Calculated properties

amorphous ZnSnO3, reaction Zn-O + NH3 → Zn-NH2 + H-O of one molecule with one Zn-O bond, at one 2.09 Å bond picked as typical, with the attacked Zn bonded to 4 O, and the leaving O to 2 Sn and 1 Zn at angles of 95° and 140° to the bond | transition-state theory on r2SCAN+rVV10 (remark: not checked against measurements; a learned potential made the glass; other bonds change too; no tunnelling or back reaction) | log₁₀ A (pre-exponential factor A in s⁻¹, with zero-point correction, 25 °C): 15.5 | log₁₀ A (pre-exponential factor A in s⁻¹, with zero-point correction, 400 °C): 14.2 | log₁₀ A (pre-exponential factor A in s⁻¹, with zero-point correction, 900 °C): 13.9
amorphous ZrSiO4, reaction Si-O + NH3 → Si-NH2 + H-O of one molecule with one Si-O bond, at one 1.68 Å bond picked for a low product, with the attacked Si bonded to 4 O, and the leaving O to 1 Si and 2 Zr at angles of 101° and 129° to the bond | transition-state theory on r2SCAN+rVV10 (remark: not checked against measurements; a learned potential made the glass; other bonds change too; includes the molecule's move from another atom, where it may react more easily; no tunnelling or back reaction) | log₁₀ A (pre-exponential factor A in s⁻¹, with zero-point correction, 25 °C): 14.4 | log₁₀ A (pre-exponential factor A in s⁻¹, with zero-point correction, 400 °C): 13.3 | log₁₀ A (pre-exponential factor A in s⁻¹, with zero-point correction, 900 °C): 12.9
glassy TiSi2O6, reaction Si-O + NH3 → Si-NH2 + H-O of one molecule with one Si-O bond, at one 1.6 Å bond picked as typical, with the attacked Si bonded to 4 O, and the leaving O to 1 Si and 2 Ti at angles of 100° and 151° to the bond | transition-state theory on r2SCAN+rVV10 (remark: not checked against measurements; a learned potential made the glass; other bonds change too; includes the molecule's move from another atom, where it may react more easily; the attacked bond doesn't fully break; no tunnelling or back reaction) | log₁₀ A (pre-exponential factor A in s⁻¹, with zero-point correction, 25 °C): 15.4 | log₁₀ A (pre-exponential factor A in s⁻¹, with zero-point correction, 400 °C): 14.0 | log₁₀ A (pre-exponential factor A in s⁻¹, with zero-point correction, 900 °C): 13.6
hydrogenated amorphous silicon carbonitride (SiCN:H) with 21% H (modelled as Si46N32C26H28), reaction Si-C + HCl → Si-Cl + H-C of one molecule with one Si-C bond, at one 1.94 Å bond picked for a low transition state, with the attacked Si bonded to 2 N and 2 C, and the leaving C to 4 Si at angles of 85°, 91° and 134° to the bond | transition-state theory on r2SCAN+rVV10 (remark: not checked against measurements; the glass is a bond-switching model; the highest of 2 saddles; a higher saddle may lie on the way; no tunnelling or back reaction) | log₁₀ A (pre-exponential factor A in s⁻¹, with zero-point correction, 25 °C): 13.1 | log₁₀ A (pre-exponential factor A in s⁻¹, with zero-point correction, 400 °C): 12.8 | log₁₀ A (pre-exponential factor A in s⁻¹, with zero-point correction, 900 °C): 12.7
glassy GeS2, reaction Ge-S + HCl → Ge-Cl + H-S of one molecule with one Ge-S bond, at one 2.22 Å bond picked as typical, with the attacked Ge bonded to 4 S, and the leaving S to 2 Ge at an angle of 106° to the bond | transition-state theory on r2SCAN+rVV10 (remark: not checked against measurements; a learned potential made the glass; no tunnelling or back reaction) | log₁₀ A (pre-exponential factor A in s⁻¹, with zero-point correction, 900 °C): 12.9
amorphous phosphosilicate with a 1:8 phosphorus-to-silicon atom ratio (represented by Si32P4O74), reaction Si-O + H2S → Si-SH + H-O of one molecule with one Si-O bond, at one 1.62 Å bond picked for a low transition state, with the attacked Si bonded to 4 O, and the leaving O to 2 Si at an angle of 132° to the bond | transition-state theory on r2SCAN+rVV10 (remark: not checked against measurements; the glass is a bond-switching model; no tunnelling or back reaction) | log₁₀ A (pre-exponential factor A in s⁻¹, with zero-point correction, 900 °C): 12.8
amorphous Hf2Si2O5N2, reaction Hf-N + H2 → Hf-H + H-N of one molecule with one Hf-N bond, at one 2.46 Å bond picked as typical, with the attacked Hf bonded to 5 O and 3 N, and the leaving N to 1 Si and 3 Hf at angles of 94°, 94° and 127° to the bond | transition-state theory on r2SCAN+rVV10 (remark: not checked against measurements; a learned potential made the glass; rough, as the saddle's unstable mode wasn't resolved; a higher saddle may lie on the way; no tunnelling or back reaction) | log₁₀ A (pre-exponential factor A in s⁻¹, with zero-point correction, 25 °C): 12.0 | log₁₀ A (pre-exponential factor A in s⁻¹, with zero-point correction, 400 °C): 11.9 | log₁₀ A (pre-exponential factor A in s⁻¹, with zero-point correction, 900 °C): 11.8
Si52N56H16 model of Si-rich a-SiN:H with 13% hydrogen content, reaction Si-Si + H2 → Si-H + H-Si of one molecule with one Si-Si bond, at one 2.6 Å bond picked for a low transition state, with the attacked Si bonded to 2 N and 2 Si, and the leaving Si to 1 N and 3 Si at angles of 109°, 112° and 126° to the bond | transition-state theory on r2SCAN+rVV10 (remark: not checked against measurements; the glass is a bond-switching model; other bonds change too; no tunnelling or back reaction) | log₁₀ A (pre-exponential factor A in s⁻¹, with zero-point correction, 25 °C): 11.0 | log10 of the rate constant in s⁻¹ from the pre-reaction complex at 400 °C: -0.3 | base-10 logarithm of the per-bond reaction rate in s⁻¹ under equilibrium with the gas phase (p = 1 bar, T = 400 °C): -4.0 | log₁₀ A (pre-exponential factor A in s⁻¹, with zero-point correction, 400 °C): 10.6 | log10 of the rate constant in s⁻¹ from the pre-reaction complex at 900 °C: 4.1 | base-10 logarithm of the per-bond reaction rate in s⁻¹ under equilibrium with the gas phase (p = 1 bar, T = 900 °C): 0.4
a-SiOₓ (x = 1.75, Si40O70 model), reaction Si-O + H2 → Si-H + H-O of one molecule with one Si-O bond, at one 1.62 Å bond picked as typical, with the attacked Si bonded to 4 O, and the leaving O to 2 Si at an angle of 125° to the bond | transition-state theory on r2SCAN+rVV10 (remark: not checked against measurements; the glass is a bond-switching model; no tunnelling or back reaction) | log₁₀ A (pre-exponential factor A in s⁻¹, with zero-point correction, 900 °C): 12.3
amorphous SiOₓ with x = 1.5 (modelled as Si44O66), reaction Si-O + HCl → Si-Cl + H-O of one molecule with one Si-O bond, at one 1.63 Å bond picked as typical, with the attacked Si bonded to 4 O, and the leaving O to 2 Si at an angle of 156° to the bond | transition-state theory on r2SCAN+rVV10 (remark: not checked against measurements; the glass is a bond-switching model; no tunnelling or back reaction) | log₁₀ A (pre-exponential factor A in s⁻¹, with zero-point correction, 900 °C): 11.9
amorphous La2Si2O7, reaction Si-O + H2 → Si-H + H-O of one molecule with one Si-O bond, at one 1.59 Å bond picked for a low transition state, with the attacked Si bonded to 4 O, and the leaving O to 1 Si and 2 La at angles of 94° and 114° to the bond | transition-state theory on r2SCAN+rVV10 (remark: not checked against measurements; a learned potential made the glass; other bonds change too; the attacked bond doesn't fully break; no tunnelling or back reaction) | log₁₀ A (pre-exponential factor A in s⁻¹, with zero-point correction, 25 °C): 11.7 | log₁₀ A (pre-exponential factor A in s⁻¹, with zero-point correction, 400 °C): 11.8 | log₁₀ A (pre-exponential factor A in s⁻¹, with zero-point correction, 900 °C): 11.7
glassy Y2Si2O7, reaction Y-O + NH3 → Y-NH2 + H-O of one molecule with one Y-O bond, at one 2.26 Å bond picked for a low transition state and for a low product, with the attacked Y bonded to 8 O, and the leaving O to 1 Si and 2 Y at angles of 98° and 141° to the bond | transition-state theory on r2SCAN+rVV10 (remark: not checked against measurements; a learned potential made the glass; other bonds change too; the attacked bond doesn't fully break; no tunnelling or back reaction) | log₁₀ A (pre-exponential factor A in s⁻¹, with zero-point correction, 25 °C): 13.8 | log₁₀ A (pre-exponential factor A in s⁻¹, with zero-point correction, 400 °C): 13.3 | log₁₀ A (pre-exponential factor A in s⁻¹, with zero-point correction, 900 °C): 13.2
borophosphosilicate glass (Si28B6P4O75, B:P:Si = 3:2:14), reaction Si-O + HCl → Si-Cl + H-O of one molecule with one Si-O bond, at one 1.6 Å bond picked as typical, with the attacked Si bonded to 4 O, and the leaving O to 2 Si at an angle of 138° to the bond | transition-state theory on r2SCAN+rVV10 (remark: not checked against measurements; the glass is a bond-switching model; rough, as the saddle's unstable mode wasn't resolved; the attacked bond doesn't fully break; no tunnelling or back reaction) | log₁₀ A (pre-exponential factor A in s⁻¹, with zero-point correction, 900 °C): 11.9
amorphous GeSe, reaction Ge-Ge + H2O → Ge-OH + H-Ge of one molecule with one Ge-Ge bond, at one 2.47 Å bond picked as typical, with the attacked Ge bonded to 2 Se and 2 Ge, and the leaving Ge to 2 Se and 2 Ge at angles of 91°, 102° and 151° to the bond | transition-state theory on r2SCAN+rVV10 (remark: not checked against measurements; a learned potential made the glass; no tunnelling or back reaction) | log₁₀ A (pre-exponential factor A in s⁻¹, with zero-point correction, 25 °C): 14.5 | log10 of the rate constant in s⁻¹ from the pre-reaction complex at 400 °C: -5.0 | base-10 logarithm of the per-bond reaction rate in s⁻¹ under equilibrium with the gas phase (p = 1 bar, T = 400 °C): -8.5 | log₁₀ A (pre-exponential factor A in s⁻¹, with zero-point correction, 400 °C): 13.1 | log10 of the rate constant in s⁻¹ from the pre-reaction complex at 900 °C: 2.3 | base-10 logarithm of the per-bond reaction rate in s⁻¹ under equilibrium with the gas phase (p = 1 bar, T = 900 °C): -2.5
borosilicate glass (BSG) with 4 B atoms per 15 Si atoms (Si30B8O72 cell), reaction B-O + H2 → B-H + H-O of one molecule with one B-O bond, at one 1.36 Å bond picked as typical, with the attacked B bonded to 3 O, and the leaving O to 1 B and 1 Si at an angle of 149° to the bond | transition-state theory on r2SCAN+rVV10 (remark: not checked against measurements; the glass is a bond-switching model; no tunnelling or back reaction) | log₁₀ A (pre-exponential factor A in s⁻¹, with zero-point correction, 900 °C): 9.3
amorphous SiO2 with one OH group to six Si (modelled as Si36O75H6), reaction Si-O + HBr → Si-Br + H-O of one molecule with one Si-O bond, at one 1.61 Å bond picked for a low product, with the attacked Si bonded to 4 O, and the leaving O to 2 Si at an angle of 141° to the bond | transition-state theory on r2SCAN+rVV10 (remark: not checked against measurements; the glass is a bond-switching model; rough, as the saddle's unstable mode wasn't resolved; no tunnelling or back reaction) | log₁₀ A (pre-exponential factor A in s⁻¹, with zero-point correction, 900 °C): 11.7
glassy TeO2, reaction Te-O + H2O → Te-OH + H-O of one molecule with one Te-O bond, at one 2.13 Å bond picked as typical, with the attacked Te bonded to 4 O, and the leaving O to 2 Te at an angle of 132° to the bond | transition-state theory on r2SCAN+rVV10 (remark: not checked against measurements; a learned potential made the glass; other bonds change too; no tunnelling or back reaction) | log₁₀ A (pre-exponential factor A in s⁻¹, with zero-point correction, 25 °C): 14.2 | log10 of the rate constant in s⁻¹ from the pre-reaction complex at 400 °C: 4.1 | base-10 logarithm of the per-bond reaction rate in s⁻¹ under equilibrium with the gas phase (p = 1 bar, T = 400 °C): -3.2 | log₁₀ A (pre-exponential factor A in s⁻¹, with zero-point correction, 400 °C): 13.6 | log10 of the rate constant in s⁻¹ from the pre-reaction complex at 900 °C: 8.0 | base-10 logarithm of the per-bond reaction rate in s⁻¹ under equilibrium with the gas phase (p = 1 bar, T = 900 °C): 0.2